QSGW predicts that RhGeS (space group P2₁/c) has a lowest direct quasiparticle bandgap at the QSGW level of 0.70 eV.